Relaxed structures from a DFT study of these cases:
- MoF6 adsorbed on a full inhibitor layer of aniline (bound by aniline → C6H6N* + ½ H2; 2.6 per nm²) on bare Mo(110)
- the reaction [C6H6N]* + MoF6 → F* + [C6H6N]MoF5* at a full inhibitor layer of aniline (bound by aniline → C6H6N* + ½ H2; 2.6 per nm²) on bare Mo(110)
- the reaction MoF6 → MoF4* + F* + F* at a full inhibitor layer of aniline (bound by aniline → C6H6N* + ½ H2; 2.6 per nm²) on bare Mo(110)
- the reaction MoF6 → MoF5* + F* at a full inhibitor layer of aniline (bound by aniline → C6H6N* + ½ H2; 2.6 per nm²) on bare Mo(110)
- the reaction MoF6 → MoF4* + F* + F* at a full inhibitor layer of aniline (bound by aniline → C6H6N* + ½ H2; 2.6 per nm²), less one molecule per cell, on bare Mo(110)

They can include metastable forms and reference structures, such as a clean host or a free molecule. Learned potentials proposed many of the starting structures, and made any amorphous part.

A slab (C24F6H24Mo89N4), relaxed in r2SCAN+rVV10 with the first 44 atoms held:
147
Lattice="12.9631 0 0 -6.1003 11.8623 0 0 0 27.5" pbc="T T F"
Mo 6.482 0 6
Mo 9.15 0.539 6
Mo 11.819 1.078 6
Mo 1.525 1.618 6
Mo 4.194 2.157 6
Mo 6.863 2.696 6
Mo 9.532 3.235 6
Mo -0.762 3.774 6
Mo 1.906 4.314 6
Mo 4.575 4.853 6
Mo 7.244 5.392 6
Mo -3.05 5.931 6
Mo -0.381 6.47 6
Mo 2.288 7.01 6
Mo 4.957 7.549 6
Mo 7.625 8.088 6
Mo -2.669 8.627 6
Mo 0 9.166 6
Mo 2.669 9.706 6
Mo 5.338 10.245 6
Mo -4.957 10.784 6
Mo -2.288 11.323 6
Mo 0 0 8.223
Mo 2.669 0.539 8.223
Mo 5.338 1.078 8.223
Mo 8.007 1.618 8.223
Mo 10.676 2.157 8.223
Mo 0.381 2.696 8.223
Mo 3.05 3.235 8.223
Mo 5.719 3.774 8.223
Mo 8.388 4.314 8.223
Mo -1.906 4.853 8.223
Mo 0.763 5.392 8.223
Mo 3.431 5.931 8.223
Mo 6.1 6.47 8.223
Mo 8.769 7.01 8.223
Mo -1.525 7.549 8.223
Mo 1.144 8.088 8.223
Mo 3.813 8.627 8.223
Mo 6.482 9.166 8.223
Mo -3.813 9.706 8.223
Mo -1.144 10.245 8.223
Mo 1.525 10.784 8.223
Mo 4.194 11.323 8.223
Mo 6.479 0.034 10.449
Mo 11.838 1.079 10.426
Mo 1.529 1.599 10.381
Mo 6.869 2.677 10.432
Mo 9.53 3.235 10.435
Mo 4.928 7.524 10.438
Mo -2.674 8.613 10.433
Mo 0.006 9.152 10.434
Mo 2.663 9.745 10.44
Mo -4.955 10.774 10.447
Mo 9.177 0.558 10.494
Mo 4.199 2.131 10.454
Mo -0.783 3.786 10.452
Mo 1.928 4.32 10.483
Mo 4.592 4.856 10.45
Mo 7.237 5.405 10.458
Mo -3.072 5.973 10.456
Mo -0.39 6.45 10.474
Mo 2.278 6.997 10.474
Mo 7.605 8.073 10.515
Mo 5.348 10.251 10.465
Mo -2.299 11.327 10.462
Mo 3.754 8.7 12.485
Mo -1.07 10.221 12.545
Mo 0.016 0.001 12.617
Mo 2.727 0.543 12.645
Mo 0.518 2.634 12.597
Mo 3.047 3.225 12.566
Mo 5.703 3.711 12.575
Mo 8.426 4.339 12.551
Mo -1.89 4.818 12.583
Mo 1.141 8.012 12.554
Mo 1.567 10.786 12.578
Mo 8.001 1.678 12.705
Mo 10.747 2.141 12.697
Mo 0.644 5.406 12.685
Mo -1.53 7.607 12.707
Mo 6.428 9.142 12.668
Mo -3.886 9.67 12.653
Mo 4.14 11.455 12.708
Mo 5.337 1.006 12.76
Mo 5.966 6.564 12.826
Mo 8.772 6.962 12.753
Mo 3.453 5.892 12.883
F 3.128 4.322 14.346
N 7.402 5.75 14.294
N 2.823 10.695 14.342
N -2.102 11.741 14.321
N -0.734 4.617 14.352
C -0.659 3.195 14.545
H 1.515 3.263 14.507
C 7.118 4.333 14.471
C 2.592 8.231 14.523
C -2.355 10.318 14.486
C 0.825 1.152 14.572
C 4.81 9.286 14.604
C 3.384 9.408 14.595
C 8.213 3.406 14.69
C 5.49 7.999 14.688
H 1.513 8.369 14.734
C -1.252 9.375 14.703
C 12.652 0.301 14.805
C 11.332 0.93 14.786
C 6.634 1.501 14.812
C 11.155 2.37 14.842
C 5.539 2.453 14.781
C 0.67 2.618 14.829
C 5.795 3.856 14.754
C 4.614 6.79 14.78
C 3.161 6.929 14.816
C -2.858 7.496 14.845
C -3.95 8.456 14.817
C -3.692 9.874 14.811
H 1.78 0.781 14.945
C 7.978 2.009 14.921
C -1.512 7.978 14.942
H 5.359 10.168 14.907
H 9.142 3.84 15.034
H -0.309 9.773 15.069
H 4.036 0.357 15.225
H 4.581 2.197 15.22
H 5.033 4.484 15.167
H -0.82 5.143 15.22
H 7.556 6.201 15.2
H 2.688 11.255 15.181
H 10.564 0.371 15.309
H 6.45 0.531 15.262
H -3.048 6.518 15.276
H 8.086 8.163 15.291
H -4.366 10.545 15.328
H 6.306 7.975 15.41
H 8.701 1.46 15.512
H 10.39 2.766 15.494
H 4.995 6.078 15.501
H 2.611 6.269 15.48
H -0.779 7.398 15.491
H 6.69 11.318 15.473
F 1.3 4.871 16.422
F 2.662 2.386 16.537
Mo 0.932 3.09 16.958
F 0.256 1.412 17.424
F -0.799 3.728 17.351
F 1.749 3.449 18.609

A slab (C24F6H24Mo89N4), relaxed in r2SCAN+rVV10 with the first 44 atoms held:
147
Lattice="12.9631 0 0 -6.1003 11.8623 0 0 0 27.5" pbc="T T F"
Mo 6.482 0 6
Mo 9.15 0.539 6
Mo 11.819 1.078 6
Mo 1.525 1.618 6
Mo 4.194 2.157 6
Mo 6.863 2.696 6
Mo 9.532 3.235 6
Mo -0.762 3.774 6
Mo 1.906 4.314 6
Mo 4.575 4.853 6
Mo 7.244 5.392 6
Mo -3.05 5.931 6
Mo -0.381 6.47 6
Mo 2.288 7.01 6
Mo 4.957 7.549 6
Mo 7.625 8.088 6
Mo -2.669 8.627 6
Mo 0 9.166 6
Mo 2.669 9.706 6
Mo 5.338 10.245 6
Mo -4.957 10.784 6
Mo -2.288 11.323 6
Mo 0 0 8.223
Mo 2.669 0.539 8.223
Mo 5.338 1.078 8.223
Mo 8.007 1.618 8.223
Mo 10.676 2.157 8.223
Mo 0.381 2.696 8.223
Mo 3.05 3.235 8.223
Mo 5.719 3.774 8.223
Mo 8.388 4.314 8.223
Mo -1.906 4.853 8.223
Mo 0.763 5.392 8.223
Mo 3.431 5.931 8.223
Mo 6.1 6.47 8.223
Mo 8.769 7.01 8.223
Mo -1.525 7.549 8.223
Mo 1.144 8.088 8.223
Mo 3.813 8.627 8.223
Mo 6.482 9.166 8.223
Mo -3.813 9.706 8.223
Mo -1.144 10.245 8.223
Mo 1.525 10.784 8.223
Mo 4.194 11.323 8.223
Mo 6.466 0.018 10.429
Mo 11.832 1.071 10.418
Mo 1.537 1.591 10.371
Mo 6.876 2.684 10.431
Mo 9.534 3.236 10.435
Mo -0.789 3.796 10.439
Mo 4.926 7.527 10.437
Mo -2.673 8.618 10.437
Mo 0.005 9.152 10.436
Mo 2.661 9.745 10.435
Mo 9.187 0.547 10.465
Mo 4.193 2.14 10.457
Mo 1.932 4.326 10.485
Mo 4.587 4.855 10.462
Mo 7.241 5.393 10.485
Mo 9.884 5.961 10.481
Mo -0.395 6.453 10.471
Mo 2.276 7 10.473
Mo 7.606 8.069 10.513
Mo 5.354 10.253 10.469
Mo -4.953 10.772 10.452
Mo -2.294 11.324 10.466
Mo 0.512 2.644 12.514
Mo 3.74 8.71 12.484
Mo 0.034 0.017 12.637
Mo 2.739 0.56 12.644
Mo 7.998 1.633 12.615
Mo 3.01 3.235 12.618
Mo 5.71 3.709 12.577
Mo 8.47 4.278 12.645
Mo -1.85 4.806 12.595
Mo 1.133 8.02 12.553
Mo -1.081 10.247 12.579
Mo 1.566 10.795 12.575
Mo 5.373 1.048 12.726
Mo 10.765 2.145 12.691
Mo 0.66 5.426 12.703
Mo 8.759 6.969 12.744
Mo -1.537 7.612 12.705
Mo 6.424 9.15 12.672
Mo -3.891 9.668 12.658
Mo 4.152 11.452 12.695
Mo 5.922 6.606 12.809
Mo 3.438 5.91 12.895
N 7.364 5.837 14.233
N 2.825 10.733 14.339
N -2.048 11.698 14.298
F 3.12 4.343 14.381
N -0.653 4.644 14.373
C 7.133 4.429 14.483
C 2.583 8.268 14.522
C -2.339 10.289 14.496
C -0.583 3.223 14.555
H 9.263 4.039 14.601
C 4.805 9.316 14.615
C 3.379 9.444 14.596
C 0.867 1.214 14.691
C 0.739 2.659 14.679
C 5.818 3.905 14.735
C 5.479 8.027 14.698
H 1.505 8.411 14.731
C -1.248 9.337 14.722
C 12.701 0.356 14.846
C 11.377 0.968 14.807
C 6.779 1.596 14.768
C 8.117 2.155 14.802
C 11.224 2.406 14.842
C 5.641 2.485 14.765
C 4.604 6.818 14.79
C 3.15 6.961 14.818
C -2.889 7.49 14.836
C -3.963 8.466 14.822
C -3.686 9.877 14.816
C -1.536 7.946 14.942
H 5.351 10.196 14.927
H 1.831 0.837 15.032
C 8.283 3.627 14.971
H 1.513 3.27 15.125
H 7.521 6.295 15.139
H -0.307 9.723 15.105
H 4.303 0.283 15.182
H 6.653 0.62 15.227
H 4.71 2.167 15.223
H 5.035 4.491 15.17
H -0.976 5.139 15.204
H 2.698 11.301 15.175
H 10.6 0.418 15.326
H 8.833 1.552 15.345
H -3.091 6.521 15.276
H 8.077 8.179 15.306
H -4.346 10.559 15.332
H 10.434 2.833 15.436
H 6.296 7.993 15.417
H 6.734 11.316 15.434
H 4.991 6.109 15.51
H 2.603 6.317 15.502
H -0.821 7.343 15.489
F 10.13 4.885 16.462
F 7.691 5.949 16.921
Mo 8.469 4.197 17.148
F 9.176 2.469 17.452
F 6.763 3.564 17.468
F 9.246 4.741 18.765

A slab (C24H24Mo88N4), relaxed in r2SCAN+rVV10 with the first 44 atoms held:
140
Lattice="12.9631 0 0 -6.1003 11.8623 0 0 0 22.5" pbc="T T F"
Mo 6.482 0 6
Mo 9.15 0.539 6
Mo 11.819 1.078 6
Mo 1.525 1.618 6
Mo 4.194 2.157 6
Mo 6.863 2.696 6
Mo 9.532 3.235 6
Mo -0.762 3.774 6
Mo 1.906 4.314 6
Mo 4.575 4.853 6
Mo 7.244 5.392 6
Mo -3.05 5.931 6
Mo -0.381 6.47 6
Mo 2.288 7.01 6
Mo 4.957 7.549 6
Mo 7.625 8.088 6
Mo -2.669 8.627 6
Mo 0 9.166 6
Mo 2.669 9.706 6
Mo 5.338 10.245 6
Mo -4.957 10.784 6
Mo -2.288 11.323 6
Mo 0 0 8.223
Mo 2.669 0.539 8.223
Mo 5.338 1.078 8.223
Mo 8.007 1.618 8.223
Mo 10.676 2.157 8.223
Mo 0.381 2.696 8.223
Mo 3.05 3.235 8.223
Mo 5.719 3.774 8.223
Mo 8.388 4.314 8.223
Mo -1.906 4.853 8.223
Mo 0.763 5.392 8.223
Mo 3.431 5.931 8.223
Mo 6.1 6.47 8.223
Mo 8.769 7.01 8.223
Mo -1.525 7.549 8.223
Mo 1.144 8.088 8.223
Mo 3.813 8.627 8.223
Mo 6.482 9.166 8.223
Mo -3.813 9.706 8.223
Mo -1.144 10.245 8.223
Mo 1.525 10.784 8.223
Mo 4.194 11.323 8.223
Mo 6.472 0.038 10.445
Mo 11.832 1.069 10.421
Mo 1.529 1.585 10.375
Mo 6.868 2.682 10.442
Mo 9.532 3.233 10.44
Mo -0.79 3.802 10.446
Mo 4.6 4.857 10.44
Mo 4.937 7.531 10.425
Mo -2.674 8.611 10.439
Mo 0.007 9.154 10.431
Mo 2.662 9.751 10.438
Mo 9.177 0.56 10.499
Mo 4.185 2.147 10.476
Mo 1.928 4.324 10.477
Mo 7.236 5.392 10.466
Mo 9.891 5.964 10.471
Mo -0.389 6.452 10.463
Mo 2.282 6.998 10.458
Mo 7.607 8.067 10.514
Mo 5.353 10.254 10.471
Mo -4.955 10.766 10.452
Mo -2.296 11.321 10.462
Mo 0.505 2.644 12.503
Mo 1.131 8.012 12.539
Mo 3.769 8.696 12.478
Mo 2.721 0.528 12.627
Mo 3.021 3.273 12.598
Mo 5.637 3.711 12.636
Mo 8.405 4.333 12.574
Mo -1.838 4.804 12.591
Mo -1.072 10.219 12.557
Mo 1.577 10.777 12.584
Mo -6.072 11.855 12.648
Mo 5.346 1.01 12.749
Mo 8.012 1.671 12.707
Mo 10.774 2.146 12.711
Mo 0.726 5.405 12.714
Mo 8.782 6.949 12.744
Mo -1.522 7.59 12.707
Mo 6.431 9.129 12.668
Mo -3.887 9.654 12.661
Mo 4.147 11.439 12.698
Mo 3.432 5.916 12.768
Mo 6.001 6.535 12.81
N 7.395 5.688 14.307
N 2.838 10.618 14.346
N -2.08 11.683 14.302
N -0.593 4.626 14.363
C 7.106 4.277 14.51
C 2.596 8.131 14.474
C -2.346 10.267 14.484
C -0.506 3.204 14.55
C 4.814 9.205 14.62
C 3.389 9.319 14.594
C 0.922 1.174 14.66
C 0.821 2.631 14.661
C 8.218 3.364 14.703
C 4.614 6.7 14.72
C 5.489 7.917 14.68
H 1.514 8.277 14.682
C -1.243 9.325 14.705
C 11.421 0.951 14.797
C 6.67 1.434 14.815
C 5.559 2.368 14.796
C 11.282 2.397 14.843
C 5.781 3.787 14.801
C 3.152 6.807 14.789
C -2.865 7.453 14.834
C -3.954 8.419 14.812
C -3.686 9.837 14.814
C 12.742 0.332 14.85
C 8.01 1.958 14.92
C -1.513 7.927 14.935
H 5.358 10.09 14.93
H 1.881 0.782 14.997
H 9.146 3.805 15.043
H 1.614 3.227 15.114
H -0.3 9.716 15.078
H 4.21 0.268 15.202
H 6.507 0.449 15.238
H 4.616 2.072 15.246
H -0.788 5.152 15.213
H 7.607 6.152 15.194
H 2.704 11.17 15.192
H 10.635 0.392 15.294
H 5.036 4.392 15.284
H -3.061 6.474 15.262
H 8.077 8.129 15.28
H -4.354 10.511 15.332
H 5.016 5.98 15.419
H 6.298 7.871 15.41
H 6.764 11.296 15.448
H 8.751 1.41 15.489
H 10.509 2.825 15.471
H 2.644 6.212 15.545
H -0.783 7.342 15.482

A slab (C24F6H24Mo89N4, net moment 1.2 μB), relaxed in r2SCAN+rVV10 with the first 44 atoms held:
147
Lattice="12.9631 0 0 -6.1003 11.8623 0 0 0 27.5" pbc="T T F"
Mo 6.482 0 6
Mo 9.15 0.539 6
Mo 11.819 1.078 6
Mo 1.525 1.618 6
Mo 4.194 2.157 6
Mo 6.863 2.696 6
Mo 9.532 3.235 6
Mo -0.762 3.774 6
Mo 1.906 4.314 6
Mo 4.575 4.853 6
Mo 7.244 5.392 6
Mo -3.05 5.931 6
Mo -0.381 6.47 6
Mo 2.288 7.01 6
Mo 4.957 7.549 6
Mo 7.625 8.088 6
Mo -2.669 8.627 6
Mo 0 9.166 6
Mo 2.669 9.706 6
Mo 5.338 10.245 6
Mo -4.957 10.784 6
Mo -2.288 11.323 6
Mo 0 0 8.223
Mo 2.669 0.539 8.223
Mo 5.338 1.078 8.223
Mo 8.007 1.618 8.223
Mo 10.676 2.157 8.223
Mo 0.381 2.696 8.223
Mo 3.05 3.235 8.223
Mo 5.719 3.774 8.223
Mo 8.388 4.314 8.223
Mo -1.906 4.853 8.223
Mo 0.763 5.392 8.223
Mo 3.431 5.931 8.223
Mo 6.1 6.47 8.223
Mo 8.769 7.01 8.223
Mo -1.525 7.549 8.223
Mo 1.144 8.088 8.223
Mo 3.813 8.627 8.223
Mo 6.482 9.166 8.223
Mo -3.813 9.706 8.223
Mo -1.144 10.245 8.223
Mo 1.525 10.784 8.223
Mo 4.194 11.323 8.223
Mo 6.467 0.019 10.43
Mo 11.832 1.071 10.419
Mo 1.537 1.591 10.37
Mo 6.875 2.683 10.431
Mo 9.533 3.236 10.434
Mo -0.789 3.797 10.439
Mo 4.926 7.527 10.437
Mo -2.672 8.618 10.437
Mo 0.006 9.152 10.436
Mo 2.662 9.746 10.435
Mo 9.187 0.548 10.465
Mo 4.194 2.14 10.458
Mo 1.932 4.326 10.485
Mo 4.587 4.856 10.462
Mo 7.24 5.393 10.481
Mo 9.884 5.962 10.481
Mo -0.395 6.453 10.472
Mo 2.276 7 10.473
Mo 7.606 8.069 10.512
Mo 5.354 10.253 10.469
Mo -4.953 10.771 10.451
Mo -2.294 11.323 10.466
Mo 0.512 2.643 12.514
Mo 3.741 8.709 12.484
Mo 0.035 0.018 12.636
Mo 2.74 0.56 12.644
Mo 8.004 1.633 12.615
Mo 3.007 3.234 12.619
Mo 5.713 3.708 12.579
Mo 8.468 4.281 12.64
Mo -1.847 4.806 12.597
Mo 1.134 8.021 12.554
Mo -1.081 10.247 12.578
Mo 1.567 10.795 12.576
Mo 5.37 1.047 12.725
Mo 10.765 2.146 12.692
Mo 0.66 5.427 12.702
Mo 8.76 6.969 12.742
Mo -1.536 7.612 12.706
Mo 6.425 9.149 12.673
Mo -3.891 9.666 12.658
Mo 4.154 11.452 12.697
Mo 5.928 6.603 12.808
Mo 3.442 5.909 12.894
N 7.366 5.834 14.232
N 2.827 10.731 14.34
N -2.049 11.698 14.298
F 3.119 4.344 14.38
N -0.65 4.645 14.374
C 7.128 4.424 14.473
C 2.586 8.267 14.522
C -2.339 10.288 14.494
C -0.582 3.225 14.555
H 9.257 4.052 14.623
C 4.807 9.314 14.614
C 3.382 9.443 14.596
C 0.867 1.214 14.691
C 0.74 2.659 14.679
C 5.816 3.903 14.736
C 5.482 8.026 14.697
H 1.508 8.409 14.732
C -1.248 9.335 14.721
C 12.7 0.358 14.847
C 11.376 0.972 14.809
C 6.783 1.598 14.769
C 8.118 2.16 14.812
C 11.226 2.409 14.843
C 5.64 2.483 14.763
C 4.607 6.817 14.79
C 3.154 6.96 14.819
C -2.888 7.488 14.837
C -3.962 8.465 14.822
C -3.685 9.875 14.816
C -1.536 7.945 14.943
H 5.353 10.194 14.928
H 1.83 0.836 15.033
C 8.274 3.629 14.958
H 1.514 3.269 15.126
H 7.543 6.276 15.141
H -0.307 9.721 15.103
H 4.298 0.282 15.183
H 6.659 0.618 15.219
H 4.711 2.162 15.223
H 5.032 4.491 15.167
H -0.981 5.137 15.203
H 2.702 11.3 15.176
H 10.599 0.424 15.331
H -3.089 6.521 15.281
H 8.08 8.177 15.308
H -4.344 10.557 15.334
H 8.834 1.561 15.359
H 10.437 2.837 15.438
H 6.3 7.992 15.415
H 6.732 11.317 15.435
H 4.995 6.109 15.51
H 2.606 6.315 15.501
H -0.821 7.343 15.491
F 10.198 4.882 16.471
F 7.74 5.959 16.928
Mo 8.543 4.21 17.197
F 9.271 2.476 17.465
F 6.83 3.561 17.479
F 9.304 4.794 18.808

A slab (C24F6H24Mo89N4), relaxed in r2SCAN+rVV10 with the first 44 atoms held:
147
Lattice="12.9631 0 0 -6.1003 11.8623 0 0 0 27.5" pbc="T T F"
Mo 6.482 0 6
Mo 9.15 0.539 6
Mo 11.819 1.078 6
Mo 1.525 1.618 6
Mo 4.194 2.157 6
Mo 6.863 2.696 6
Mo 9.532 3.235 6
Mo -0.762 3.774 6
Mo 1.906 4.314 6
Mo 4.575 4.853 6
Mo 7.244 5.392 6
Mo -3.05 5.931 6
Mo -0.381 6.47 6
Mo 2.288 7.01 6
Mo 4.957 7.549 6
Mo 7.625 8.088 6
Mo -2.669 8.627 6
Mo 0 9.166 6
Mo 2.669 9.706 6
Mo 5.338 10.245 6
Mo -4.957 10.784 6
Mo -2.288 11.323 6
Mo 0 0 8.223
Mo 2.669 0.539 8.223
Mo 5.338 1.078 8.223
Mo 8.007 1.618 8.223
Mo 10.676 2.157 8.223
Mo 0.381 2.696 8.223
Mo 3.05 3.235 8.223
Mo 5.719 3.774 8.223
Mo 8.388 4.314 8.223
Mo -1.906 4.853 8.223
Mo 0.763 5.392 8.223
Mo 3.431 5.931 8.223
Mo 6.1 6.47 8.223
Mo 8.769 7.01 8.223
Mo -1.525 7.549 8.223
Mo 1.144 8.088 8.223
Mo 3.813 8.627 8.223
Mo 6.482 9.166 8.223
Mo -3.813 9.706 8.223
Mo -1.144 10.245 8.223
Mo 1.525 10.784 8.223
Mo 4.194 11.323 8.223
Mo 11.802 1.063 10.443
Mo 1.511 1.599 10.373
Mo 4.585 4.848 10.437
Mo -3.047 5.955 10.437
Mo 2.297 6.998 10.441
Mo 4.996 7.529 10.438
Mo 7.639 8.093 10.449
Mo -2.652 8.616 10.41
Mo 0.01 9.168 10.42
Mo -4.971 10.769 10.443
Mo -2.306 11.338 10.442
Mo 6.477 0.043 10.451
Mo 9.162 0.547 10.52
Mo 4.183 2.159 10.48
Mo 6.852 2.696 10.455
Mo 9.513 3.241 10.46
Mo -0.795 3.794 10.454
Mo 1.92 4.306 10.473
Mo 7.242 5.403 10.473
Mo -0.347 6.463 10.494
Mo 2.651 9.726 10.451
Mo 5.33 10.245 10.467
Mo 0.484 2.66 12.532
Mo -1.079 10.231 12.527
Mo 12.955 0.008 12.621
Mo 2.679 0.527 12.601
Mo 3.036 3.253 12.58
Mo 8.458 4.328 12.582
Mo -1.871 4.828 12.606
Mo 3.405 5.931 12.647
Mo 6.162 6.502 12.574
Mo 3.939 8.606 12.572
Mo -3.842 9.668 12.597
Mo 1.554 10.766 12.592
Mo 10.744 2.14 12.716
Mo 5.626 3.785 12.664
Mo 0.711 5.421 12.745
Mo 8.842 6.998 12.66
Mo -1.495 7.613 12.676
Mo 1.214 8.072 12.693
Mo 6.487 9.202 12.735
Mo 5.305 1.019 12.774
Mo 7.943 1.71 12.763
Mo 4.083 11.387 12.77
N -2.202 11.765 14.309
N -0.711 4.615 14.383
N 2.611 10.546 14.409
C -2.431 10.342 14.454
C -0.653 3.192 14.559
C 2.683 9.117 14.562
C 0.763 1.164 14.742
C 0.671 2.614 14.704
C 8.034 3.359 14.671
C 4.187 7.145 14.716
C 4 8.577 14.731
F 6.558 9.257 14.67
C -1.303 9.454 14.687
C 11.264 0.956 14.807
C 6.498 1.437 14.839
C 5.382 2.372 14.786
C 3.076 6.255 14.845
C 1.743 6.838 14.768
C -2.814 7.504 14.789
C 1.547 8.275 14.836
C -3.935 8.408 14.777
C -3.745 9.831 14.764
C 12.579 0.338 14.852
C 7.845 1.939 14.928
C 11.136 2.397 14.865
C 5.61 3.783 14.92
C 6.919 4.284 14.856
C -1.493 8.04 14.895
H 8.973 3.771 15.031
H 8.101 5.861 15.04
H 1.711 0.757 15.08
H 5.162 6.801 15.051
H -0.403 9.926 15.064
H 3.978 0.348 15.227
H 4.422 2.064 15.184
H 1.437 3.212 15.195
H -0.934 5.128 15.238
H 0.958 6.236 15.219
H -2.96 6.528 15.237
H 8.087 8.075 15.187
H 4.753 9.195 15.192
H -4.491 10.462 15.222
H 10.468 0.38 15.274
H 6.319 0.463 15.282
H 2.4 11.052 15.268
H 6.564 11.215 15.294
H 10.339 2.842 15.446
H 4.854 4.396 15.382
H 3.197 5.352 15.43
N 7.181 5.551 15.369
H 0.74 8.675 15.425
H -0.773 7.487 15.484
H 8.558 1.428 15.565
F 6.486 7.751 17.089
F 5.066 5.636 17.285
Mo 6.919 5.955 17.345
F 8.751 6.407 17.295
F 7.257 4.119 17.575
F 6.99 6.037 19.214

A slab (C24F6H24Mo89N4, net moment 1 μB), relaxed in r2SCAN+rVV10 with the first 44 atoms held:
147
Lattice="12.9631 0 0 -6.1003 11.8623 0 0 0 27.5" pbc="T T F"
Mo 6.482 0 6
Mo 9.15 0.539 6
Mo 11.819 1.078 6
Mo 1.525 1.618 6
Mo 4.194 2.157 6
Mo 6.863 2.696 6
Mo 9.532 3.235 6
Mo -0.762 3.774 6
Mo 1.906 4.314 6
Mo 4.575 4.853 6
Mo 7.244 5.392 6
Mo -3.05 5.931 6
Mo -0.381 6.47 6
Mo 2.288 7.01 6
Mo 4.957 7.549 6
Mo 7.625 8.088 6
Mo -2.669 8.627 6
Mo 0 9.166 6
Mo 2.669 9.706 6
Mo 5.338 10.245 6
Mo -4.957 10.784 6
Mo -2.288 11.323 6
Mo 0 0 8.223
Mo 2.669 0.539 8.223
Mo 5.338 1.078 8.223
Mo 8.007 1.618 8.223
Mo 10.676 2.157 8.223
Mo 0.381 2.696 8.223
Mo 3.05 3.235 8.223
Mo 5.719 3.774 8.223
Mo 8.388 4.314 8.223
Mo -1.906 4.853 8.223
Mo 0.763 5.392 8.223
Mo 3.431 5.931 8.223
Mo 6.1 6.47 8.223
Mo 8.769 7.01 8.223
Mo -1.525 7.549 8.223
Mo 1.144 8.088 8.223
Mo 3.813 8.627 8.223
Mo 6.482 9.166 8.223
Mo -3.813 9.706 8.223
Mo -1.144 10.245 8.223
Mo 1.525 10.784 8.223
Mo 4.194 11.323 8.223
Mo 11.802 1.063 10.443
Mo 1.51 1.6 10.374
Mo 4.586 4.851 10.436
Mo -3.046 5.957 10.437
Mo 2.298 6.999 10.442
Mo 4.998 7.529 10.44
Mo -2.654 8.615 10.412
Mo 0.009 9.168 10.42
Mo -4.971 10.769 10.44
Mo -2.306 11.339 10.443
Mo 6.476 0.043 10.451
Mo 9.162 0.546 10.52
Mo 4.183 2.158 10.477
Mo 6.854 2.694 10.451
Mo 9.514 3.241 10.457
Mo -0.795 3.795 10.454
Mo 1.92 4.307 10.471
Mo 7.242 5.404 10.473
Mo -0.347 6.464 10.495
Mo 7.636 8.09 10.453
Mo 2.651 9.726 10.451
Mo 5.331 10.244 10.467
Mo 0.483 2.663 12.533
Mo -1.078 10.232 12.525
Mo 12.956 0.009 12.619
Mo 2.679 0.528 12.599
Mo 3.032 3.254 12.579
Mo 5.622 3.779 12.647
Mo 8.461 4.322 12.568
Mo -1.868 4.83 12.605
Mo 3.408 5.933 12.643
Mo 6.181 6.485 12.603
Mo 3.939 8.606 12.574
Mo -3.842 9.673 12.595
Mo 1.554 10.768 12.594
Mo 10.743 2.14 12.715
Mo 0.71 5.425 12.748
Mo 8.843 7.001 12.664
Mo -1.497 7.616 12.68
Mo 1.21 8.073 12.692
Mo 6.482 9.202 12.733
Mo 5.304 1.022 12.777
Mo 7.942 1.712 12.76
Mo 4.083 11.388 12.771
N -2.203 11.782 14.313
N -0.713 4.619 14.385
N 2.608 10.55 14.411
C -2.434 10.358 14.456
C -0.656 3.196 14.562
C 2.676 9.121 14.565
C 0.759 1.168 14.743
C 0.667 2.618 14.707
C 8.038 3.383 14.667
C 4.169 7.144 14.724
C 3.989 8.575 14.734
F 6.551 9.273 14.663
C -1.309 9.467 14.687
C 11.259 0.961 14.807
C 6.498 1.464 14.842
C 5.385 2.402 14.777
C 6.928 4.318 14.818
C 3.056 6.257 14.842
C 1.725 6.846 14.769
C -2.822 7.518 14.791
C 1.537 8.282 14.837
C -3.941 8.427 14.777
C -3.748 9.848 14.763
C 12.575 0.342 14.851
C 7.844 1.966 14.928
C 11.133 2.401 14.864
C 5.617 3.817 14.888
C -1.5 8.053 14.896
H 8.977 3.795 15.027
H 1.706 0.761 15.081
H 8.143 5.849 15.062
H 5.14 6.798 15.063
H -0.408 9.938 15.063
H 3.961 0.369 15.229
H 4.427 2.101 15.186
H 1.434 3.215 15.196
H -0.939 5.132 15.238
N 7.167 5.618 15.249
H 0.939 6.249 15.224
H 8.081 8.093 15.185
H 4.746 9.19 15.193
H -4.497 10.479 15.216
H 10.464 0.387 15.275
H 6.317 0.494 15.291
H -2.972 6.554 15.265
H 2.395 11.057 15.269
H 6.559 11.222 15.297
H 10.334 2.848 15.441
H 4.868 4.436 15.355
H 3.175 5.353 15.427
H 0.728 8.687 15.42
H -0.784 7.503 15.491
H 8.557 1.455 15.564
F 6.434 7.765 17
F 8.747 6.432 17.243
F 5.027 5.641 17.277
Mo 6.893 5.989 17.316
F 7.3 4.163 17.479
F 6.981 6.059 19.187
